r2SCAN gives the copper indium silicide CuIn₃Si₂ [P1, No. 1] a magnetization M of 0.00 μB/atom.

HSE06 predicts that the Cs-Rb-Au compound Cs₃Rb₂Au₅ [R3̄m, No. 166] has a computed E_gap of 2.53 eV.

r2SCAN+rVV10 gives MgCdTeSe [R3m, No. 160] a cell volume per atom of 30.4 A^3/atom.

r2SCAN gives the copper zirconium oxide Cu₂ZrO₅ [P1̄, No. 2] a computed min. direct gap of 0.20 eV.

r2SCAN predicts that LaSmSiO₅ [P2₁2₁2₁, No. 19] (remark: 4f moments left out) has a magnetization M of 0.00 μB/atom.

r2SCAN gives the tantalum silicide Ta₇Si [Pmmm, No. 47] a cell volume per atom of 17.4 A^3/atom.

r2SCAN+rVV10 gives Mn₃AgAsTe₂(103) [P4/nmm, No. 129] a surface energy per unit area of 0.61 J/m².

r2SCAN+rVV10 gives the nickel titanium telluride Ni₃TiTe₅ [P2₁/m, No. 11] a calculated density of 6.94 g/cc, a formation energy with respect to competing phases of 64 meV atom⁻¹, a cohesive energy of 3.94 eV per atom and a density of states at the Fermi level of 0.54 per eV per atom.